trigonal CMn₆N₂ in P3̄1m; LDA; density of states within about 0.4 eV of the Fermi level 0.924 states/eV per atom; spin polarisation near the Fermi level 15.93 %; largest spin moment on one atom 1.928 μB
trigonal HfNbTa in P3m1, Zr substituting for Nb (Zr_Nb), 1 in every 9 substituted; HSEsol; density of states within about 0.4 eV of the Fermi level 0.920 states/eV per atom
hexagonal Mo₃S₈Zr in P6̄m2, Bi substituting for Mo (Bi_Mo) (site 2 of 2), 1 in every 9 substituted; rVV10; density of states within about 0.4 eV of the Fermi level 0.258 states/eV per atom
orthorhombic NiSi₃Zr₂ in Fmmm, neutral antisite Ni on the Si sublattice (Ni_Si) (site 2 of 2), supercell of 24 atoms; r²SCAN; density of states within about 0.4 eV of the Fermi level 0.411 states/eV per atom
Zr2Ni2GeSb in Fdd2, Hf substituting for Zr, 1 in 8; GGA-PBEsol; density of states within about 0.4 eV of the Fermi level 0.397 states/eV per atom
monoclinic BaIn₄Sb₂ in C2/m, neutral In-site vacancy (V_In) (6-fold site), supercell of 28 atoms; r²SCAN (remark: doubtful: the average over energy may be far from the value at the Fermi level itself, and can even change the other way); density of states within about 0.4 eV of the Fermi level 0.361 states/eV per atom
trigonal Hf₂S₂Se₄Ti in P3̄m1, vanadium substituting for Hf, 1 in every 8 substituted; r2SCAN+D3(BJ); density of states within about 0.4 eV of the Fermi level 0.259 states/eV per atom; spin polarisation near the Fermi level 26.53 %; net spin moment of the cell 1.232 μB; largest spin moment on one atom 1.511 μB
Ba2AuSn3 in Fmmm, Pt substituting for Au, 1 in 4; HSE; density of states within about 0.4 eV of the Fermi level 0.316 states/eV per atom
tetragonal Cu₄P₂Sc in P4₂/mnm; GAM; density of states within about 0.4 eV of the Fermi level 0.270 states/eV per atom
orthorhombic BBaPd₄ in Pnma; v2-sregTM; density of states within about 0.4 eV of the Fermi level 0.298 states/eV per atom
orthorhombic PtSi, Rh substituting for Pt (Rh_Pt), dopant: Rh, 12.5%; HSE; density of states within about 0.4 eV of the Fermi level 0.180 states/eV per atom
MgRh2In in Fm-3m; BLYP; density of states within about 0.4 eV of the Fermi level 0.358 states/eV per atom
A15 Nb₃Sn in Pm3̄n, Ti substituting for Sn (Ti_Sn), 1 in every 8 substituted; HISS; density of states within about 0.4 eV of the Fermi level 0.832 states/eV per atom
WC-type NW, B substituting for N (B_N), dopant: B, 5.56%; GGA-PBEsol; density of states within about 0.4 eV of the Fermi level 0.468 states/eV per atom
orthorhombic Ag₂AlCa₅ in Fmmm, Ge substituting for Al (Ge_Al), 1 in every 4 substituted; HSE; density of states within about 0.4 eV of the Fermi level 0.535 states/eV per atom
hexagonal Al₃LaNi₂ in P6/mmm, neutral antisite Al on the Ni sublattice (Al_Ni), supercell of 54 atoms; r2SCAN+rVV10; density of states within about 0.4 eV of the Fermi level 0.568 states/eV per atom